Calculated properties

rev-vdW-DF2//r²SCAN+rVV10 run on initially bare Cu(111), after adsorbing 9.1 Cl per nm², removal of one surface atom as CuCl2(g), 0.66 nm² cell (remark: not checked against measurements; an upper bound) finished: E_rem, lowest value among the sites found, any ligands sourced from the surface = 1.70 eV
HSE06//r²SCAN+rVV10 run on Si(100)-(2×1), with one H on each dimer atom, after adsorbing 1.7 HCl per nm², removal of one surface atom as SiCl2(g), 1.18 nm² cell (remark: not checked against measurements; a rebuilt layer, which a real surface needn't reach; an upper bound) finished: E_rem, lowest value among the sites found, any ligands sourced from the surface = 4.91 eV
RPBE//r²SCAN+rVV10 run on rearranged form of bare monoclinic HfO2(001), after adsorbing 8.5 HBr per nm², removal of one surface atom as HfBr4(g), 1.05 nm² cell (remark: not checked against measurements; a rebuilt layer, which a real surface needn't reach; an upper bound) finished: E_rem, lowest value among the sites found, any ligands sourced from the surface = -0.31 eV
r²SCAN+rVV10 run on H-capped Si0.5Ge0.5(100)-(2×1) (one H per dimer atom) after uptake of 4.9 HCl per nm², removal of one surface atom as GeH2(g), 1.23 nm² surface cell (remark: not checked against measurements; a rebuilt layer, which a real surface needn't reach; an upper bound; one random arrangement of the alloy) finished: E_rem, lowest value among the sites found, any ligands sourced from the surface = 3.76 eV
HSE06//r²SCAN+rVV10 run on amorphous InGaZnO4 with 1.7 oxygen atoms per nm² of its clean surface exchanged for bromine at 2 Br per O, removal of one surface atom as ZnBr2(g), 1.16 nm² surface cell (remark: not checked against measurements; an upper bound; one patch of a glass that a learned potential made) finished: E_rem, lowest value among the sites found, any ligands sourced from the surface = 2.47 eV